First-principles data

## Ge(100)-(2×1):H with one H bonded to each Ge of every dimer, band of the rock of CH3 bonded to N (mixed with the antisymmetric deformation of CH3 bonded to N; the highest in wavenumber of 3 such; 3 modes per cell) at the reacting site after the step Ge-H* + Hf(NMe2)4 → Ge-Hf(NMe2)3* + HNMe2, 1.3 nm² cell
r2SCAN+rVV10 results
remark: the product may have lower forms
intensity-weighted average harmonic wavenumber: 1284 cm⁻¹

## SiO2 (amorphous, surface OH: 4.1 nm⁻²), band of the bend of OH bonded to Si (the highest in wavenumber of 3 such; one mode per cell) at the reacting site after the step O-H* + SiMe3Cl → O-SiMe3* + HCl, 1.5 nm² cell
r2SCAN+rVV10 results
remark: such values missed their lab check in r2SCAN+rVV10; one small patch, and a learned potential made the glass; the product may have lower forms
harmonic frequency: 1161 cm⁻¹
ω_harm (D in place of H): 840 cm⁻¹